Computed values

With RPBE-D3//r2SCAN+rVV10, we obtain for CO/aminated m-HfO2(001) (3.8 μ-NH2 and 3.8 μ-OH per nm²) (molecularly adsorbed at 0.95 per nm²) (remark: not checked against measurements; the surface is metastable, as it has a lower form) an E_ads (negative for stable adsorption) of -0.28 eV.
With r2SCAN+rVV10, we obtain for Hf(NEtMe)4 adsorbed on Si0.5Ge0.5(100)-(2×1), with one H on each dimer atom (molecularly adsorbed at 0.41 per nm²) (remark: not checked against measurements; one random arrangement of the alloy) an E_ads (negative for stable adsorption) of -0.74 eV.
With optB88-vdW//rev-vdW-DF2, we obtain for CH3 adsorbed on Rh(111) precovered with 4.0 CHC per nm² (1.01 nm² cell) (remark: the same calculation in rev-vdW-DF2 missed its lab check on clean surfaces; the surface itself rearranges; the layer rearranges into a lower form than its reference) an adsorption energy (negative values indicate binding) of -1.96 eV and a change in adsorption energy relative to the clean surface (positive = weaker binding) of 0.03 eV.
Calculations on CpH adsorbed on Si-terminated NiSi2(111) with RPBE//rev-vdW-DF2 (remark: the same calculation in rev-vdW-DF2 missed its lab check) yield an adsorption energy (negative values indicate binding) of -0.45 eV and a reaction energy of formation from gaseous CH4 and gaseous H2 of 6.05 eV.
With RPA@PBEsol//r2SCAN+rVV10, we obtain for H2S on OH/H-terminated Si(100)-(2×1), one of each per dimer, with the OH groups all on one side of the dimer row (molecularly adsorbed at 0.85 per nm²) (remark: not checked against measurements) an E_ads (negative for stable adsorption) of -0.29 eV.
With rev-vdW-DF2, we obtain for butanal adsorbed on bare Mo(110) (coverage 0.89 per nm², intact) (remark: the same calculation in r2SCAN+rVV10 missed its lab check) an E_ads (negative for stable adsorption) of -2.31 eV.
Calculations on adsorbed HBr on β-Si3N4(0001) with surface densities of 6.0 nm⁻² NH2 and 6.0 nm⁻² NH (molecularly adsorbed at 0.67 per nm²) with RPBE-D3//r2SCAN+rVV10 (remark: not checked against measurements; at best metastable, as a reacted form is lower in r2SCAN+rVV10) yield an E_ads (negative for stable adsorption) of -0.20 eV.
With optB88-vdW//rev-vdW-DF2, we obtain for Al(N(CH3)2)2Cl adsorbed on Al-terminated θ-CuAl2(001) (remark: the same calculation in rev-vdW-DF2 missed its lab check) an adsorption energy (negative values indicate binding) of -2.89 eV and a formation energy E_f with respect to solid aluminum and gaseous CH4, NH3, HCl and H2 of -1.03 eV.
With r2SCAN+rVV10, we obtain for CF4* on hexagonal La2O3(0001) hydroxylated to 10.0 OH per nm² (molecularly adsorbed at 0.83 per nm²) (remark: not checked against measurements; one of several forms of this termination; the surface is metastable, as it has a lower form) an E_ads (negative for stable adsorption) of -0.30 eV.
Calculations on Hf(OEt)4 adsorbed on amorphous Al2O3 with 7.2 OH per nm² (molecularly adsorbed at 0.45 per nm²) with HSE06-D3//r2SCAN+rVV10 (remark: not checked against measurements; one small patch, and a learned potential made the glass; counts from the monomer, though the vapour can be largely dimers; the surface is metastable, as it has a lower form; a bond of the surface opens) yield an E_ads (negative for stable adsorption) of -2.74 eV.
Calculations on SiH3OC(CF3)(CHC(CF3)(O)) on the (111) surface of iridium with r2SCAN+rVV10//rev-vdW-DF2 (remark: the same calculation in rev-vdW-DF2 missed its lab check; some starts fell apart, so it may be short-lived) yield an adsorption energy (negative values indicate binding) of -0.34 eV and a formation energy referenced to gas-phase H2O, CH4, SiH4, HF and H2 of 9.96 eV.
Calculations on acetone adsorbed on dried amorphous SiO2, with strained, exposed Si and 1.4 free OH per nm² (molecularly adsorbed at 0.69 per nm²) with rev-vdW-DF2//r2SCAN+rVV10 (remark: the same calculation in r2SCAN+rVV10 missed its lab check; one small patch, and a learned potential made the glass; the surface is metastable, as it has a lower form; at best metastable, as a reacted form is lower in r2SCAN+rVV10) yield an E_ads (negative for stable adsorption) of -1.29 eV.